DFT results

SiGeC2 [P-4m2], (100) surface, 11.0 Å film, hydrogen-capped
functional: LDA
remark: doubtful: it includes the strain energy of another functional's geometry
excess energy per unit surface area vs. the bulk and free H₂ molecules: -0.334 J/m2

(100)-oriented bronze-phase titanium dioxide surface, 11.7 Å thick layer
functional: LAK
remark: doubtful: it includes the strain energy of another functional's geometry
γ_surf: 1.0 J/m2
experiment: TiO2 (rutile, P42/mnm): mean surface energy = 2.2 J/m² (anhydrous surface)

niobium iridium germanide NbIrGe [No. 62], (010) surface, 5.9 Å thick layer
functional: PET-OMat-S (machine-learned potential)
γ_surf: 2.1 J/m2

θ-TaN [P-6m2]
functional: PBE
electronic density of states near the Fermi level (within about 0.2 eV): 0.031 states/eV per atom

ordered Ta₀.₅Nb₀.₅Al₃ [No. 12], neutral Nb-on-Al antisite (Nb(Al)) (next to 8 Al, 3 Nb and 1 Ta), 24-atom supercell, referenced to the pure elements
functional: PET-OMat-S (machine-learned potential)
defect formation enthalpy ΔH_f: 1.4 eV

lithium iron phosphide LiFeP [No. 129], (100) surface, 7.4 Å thick layer
functional: PBE
remark: doubtful
electronic density of states near the Fermi level (within about 0.2 eV): 0.797 states/eV per atom

Ge3Si5 [Cm], neutral Ge-on-Si antisite (site 2 of 5), 32-atom cell, Si-rich
functional: r2SCAN
remark: doubtful: it includes the strain energy of another functional's geometry
defect formation enthalpy ΔH_f: 0.0 eV

CrPSe4 [C2/m], sheet, 1 layer
functional: HSE06
VBM depth below vacuum: 6.0 eV

(001)-oriented Ta₃Ge₂Si₄ surface [No. 21], 6.7 Å thick layer
functional: PBE
remark: doubtful
electronic density of states near the Fermi level (within about 0.2 eV): 0.820 states/eV per atom

(001)-oriented iridium oxide surface [No. 136], 4.8 Å thick layer
functional: PBE
electronic density of states near the Fermi level (within about 0.2 eV): 1.080 states/eV per atom

ordered HfSn₀.₅Ge₀.₅O₄ [No. 119]
functional: MACE-MPA-0+D3(BJ) (machine-learned potential)
cell volume per atom: 13 Å3/atom

AlIn3P4 [P-43m]
functional: PBE
arithmetic mean of the Voigt and Reuss shear moduli: 34.87 GPa
Hill-averaged Young's modulus: 88.96 GPa
ΔE_mix vs. F4̄3m InP and F4̄3m AlP: 10.01 meV/atom
Hill-averaged Poisson ratio: 0.276
Vickers hardness H_V from an empirical formula: 5.265 GPa
longitudinal sound speed in the polycrystalline material: 5.209 km/s

Au [Cmcm], Ag substituting for Au, under +0.8% of biaxial strain in the (11-20) plane, 3.12% Ag
functional: PBE
a-axis length: 2.883 Å
cell length b: 5.101 Å
c: 4.912 Å
average distance from the dopant site to its 12 nearest neighbors: 2.942 Å
relative change in volume per atom: 0.427 %

(112̄0)-oriented NiCoGeSi₃ surface [No. 160], 7.6 Å thick layer
functional: PBEsol
electronic density of states near the Fermi level (within about 0.2 eV): 0.450 states/eV per atom

ordered PbSnSTe₀.₂₅Se₀.₇₅ [No. 139]
functional: LDA
volumetric mass density: 7.161 g/cm³
mean NN distance: 2.937 Å
a-axis length: 8.369 Å
c: 11.89 Å
average distance from Se to its 6 nearest neighbors: 2.943 Å
average distance from Te to its 6 nearest neighbors: 3.028 Å

B20 nickel monosilicide [No. 198]
functional: AM05
heat of formation: -0.5 eV atom⁻¹
experiment: NiSi (Pnma): formation enthalpy = -85.3 kJ/mol (298 K)

ordered TiTa₀.₅Nb₀.₅Al₆ [No. 47]
functional: optB88-vdW
electronic density of states near the Fermi level (within about 0.4 eV): 0.316 states/eV per atom

platinum palladium silicide PtPdSi₂ [No. 31], neutral Si-on-Pd antisite (Si(Pd)), 32 atoms per supercell
functional: LDA
average outward movement of the atoms coordinating the defect site: 0.026 Å
maximum host-atom displacement: 0.180 Å

Mg3ZnO4 [P3m1], (11-20) surface, 4.8 Å film
functional: TPSS
VBM depth below vacuum: 5.2 eV

In3Al2GaP2As4 [C2]
functional: MACE-MPA-0 (machine-learned potential)
cell volume per atom: 25 Å3/atom

ordered GaSb₀.₂₅P₀.₇₅ [No. 215]
functional: PET-MAD-S 1.6 (machine-learned potential)
maximum zone-centre vibrational frequency of the computational cell: 337.6 1/cm
ΔE_mix vs. F4̄3m GaSb and F4̄3m GaP: 66.12 meV/atom

(010)-oriented ordered In₀.₇₅Ga₀.₂₅P₀.₅As₀.₅ surface [No. 8], 8.3 Å thick layer
functional: MS2
VBM depth below vacuum: 5.3 eV

HfTaNbC3 [P3m1], Zr substituting for Nb, 1 in 4
functional: PBE
ΔE_sub: -0.7 eV

ordered PtSe₀.₂₅S₁.₇₅ [No. 156], ultrathin sheet, 1 layer thick
functional: HSE06
remark: doubtful
VBM depth below vacuum: 6.9 eV

GeSb₂Se₂Te₂ [No. 160]
functional: optB86b-vdW
heat of formation: -0.2 eV atom⁻¹

zinc oxide, film with its surfaces parallel to the (110) planes, approximately 10 Å thick, with Cu on the outermost Zn sites
functional: PBE
electronic density of states near the Fermi level (within about 0.2 eV): 0.331 states/eV per atom
spin polarization P close to the Fermi level: 1.70 %
max. atomic spin moment m_s: 0.423 Bohr magnetons

As4P3Br3 [Cm]
functional: PET-MAD-S 1.6+D3(BJ) (machine-learned potential)
K_0: 20 GPa

ScAlO3 [R-3], neutral O vacancy, 40-atom cell, from the pure elements
functional: MACE-MPA-0 (machine-learned potential)
defect formation enthalpy ΔH_f: 6.4 eV

ZnSiCS [R3m], (11-20) surface, 9.9 Å film
functional: PBEsol
CBM depth below vacuum: 4.0 eV

NaH₆TeO₆F [No. 146], neutral H interstitial (Hᵢ), 30 atoms per supercell
functional: mBJ
calculated widest DOS gap near the Fermi level E_F: 2.214 eV
calculated HOMO-LUMO energy gap ΔE_HL: 1.581 eV

B3As2Sb [P3m1], Te substituting for As (site 1 of 2), 1 in 8
functional: r2SCAN
a-axis length: 3.540 Å
c: 8.604 Å
average distance from the dopant site to its 4 nearest neighbors: 2.273 Å
relative change in volume per atom: 2.401 %

InN, (11-20) film, about 7 Å thick, with Al for the outermost In
functional: RPBE
CBM depth below vacuum: 4.2 eV